Simulation summary

Calculations on a (100) film of Fe2Ni3 (thickness ≈ 7 Å, indexed as {211} in the underlying cubic cell, Mn substituted for the outermost Fe) with DFT-PBEsol yield a work function of 4.28 eV. With DFT (LDA), we obtain for the (11-20) surface of HfZrNi2Sn2 (space group R3m) (d_slab = 8.5 Å) a work function of 4.36 eV. Calculations on the (100) surface of ordered Sc0.6In0.4N (space group C2/m) (d_slab = 9.2 Å) with DFT-PBE yield a work function of 5.07 eV. With DFT-PBE, we obtain for the (10-10) surface of Ti2NbAl3 (space group P-3m1) (d_slab = 3.9 Å) a work function of 4.07 eV.